First-principles data

r2SCAN+U predicts that ordered W0.5Mo0.5O2 (space group Cmmm) (temperature: 100) has a four-phonon contribution to the total scattering rate of heat-carrying phonons at 100 K (BTE, r2SCAN+U) of 1.1 % and a MFP above which phonons contribute half of κ_L at 100 K from the Boltzmann transport equation with r²SCAN+U of 734.3 nm.